## Ba2STe [P4/mmm]
WC results
theoretical smallest direct gap: 1.692 eV

## ordered Ni₅Sn₀.₅Si₀.₅ [C2/m]
PET-OMat-S (machine-learned potential) results
shear modulus (Hill average): 66.66 GPa
Young's modulus (Hill average): 179.0 GPa
highest zone-centre vibration of the computed cell: 308.1 cm⁻¹
energy of mixing from Ni5Sn and Ni5Si in the Cmmm structure: 22.39 meV/atom
Poisson's ratio (Hill average): 0.343
longitudinal speed of sound in a polycrystal: 5.606 km/s

## Sn₂PbSi₅ [P4̄2m]
r2SCAN+SOC results
volume: 25.7 Å³/atom

## YbRu2P2 [I4/mmm]
DFT-r2SCAN results
remark: doubtful
density of states within about 0.2 eV of the Fermi level: 0.666 states/eV per atom

## ordered Mg₀.₅Hg₀.₅Te [C2/m]
r2SCAN-L results
remark: doubtful: the gap is so narrow that the bands may be inverted
hole mass (harmonic mean over directions): 0.620 m_e

## Ti2Sn [P63/mmc], +3% biaxial strain in the (0001) plane, other dimensions held
DFT-PBEsol results
remark: without LO-TO splitting
top optical phonon: 284 cm-1

## VPtGa [F-43m]
PBEsol+DMFT results
largest lasting moment of a d shell in the paramagnet: 0.028 μB
largest instantaneous moment of a d shell: 1.937 μB

## ZrSn2O6 [P-31m]
rigid-ion Morse (force field) results
elastic constant C44: 159.0 GPa
Poisson's ratio (Hill average): 0.269
longitudinal speed of sound in a polycrystal: 7.706 km/s
transverse speed of sound in a polycrystal: 4.330 km/s
elastic Debye temperature: 625.3 K

## ordered BaMg₀.₅Cd₀.₅ZnSe₃ [C2/m], (010) plane strained biaxially by +1.6%
DFT-r2SCAN results
static permittivity: 15.9

## Ba₂PdH₄ [I4/mmm]
DFT-r2SCAN results
lowest optical phonon at the zone centre (negative if imaginary): 70.06 cm⁻¹

## CaGeTe₂ [C2/m]
DFT-PBEsol results
volume: 28.7 Å³/atom

## ordered BaGe₀.₅Si₀.₅N₂ [I4̄]
DFT-PBEsol results
volume: 14.8 Å³/atom